Simulation summary

Within r2SCAN ΔSCF on r2SCAN+rVV10 geometries, a Hf atom (in C4H12HfN2; bonded to 2 N, and to 3 O of the surface) of the adsorbed product of the step O-H* + O-Hf(NMe2)3* → (O)2Hf(NMe2)2* + HNMe2 (earlier: Hf(NMe2)4 binds at O-H and loses NMe2 as HNMe2) on hydroxylated (001) surface of monoclinic HfO2 with 7.6 bridging OH groups per nm² (adsorbed at an areal density of 0.95/nm²) (remark: not checked against measurements; the product may have lower forms; less sure for a transition metal in a compound) is found to have a core-level Hf 4f7/2 binding-energy shift (relative to Hf bonded to 4 N in gaseous Hf(NMe2)4) of 0.68 eV, an initial-state part of the Hf 4f7/2 shift (relative to Hf bonded to 4 N in gaseous Hf(NMe2)4) of 1.46 eV and a final-state (screening) part of the Hf 4f7/2 shift (relative to Hf bonded to 4 N in gaseous Hf(NMe2)4) of -0.78 eV.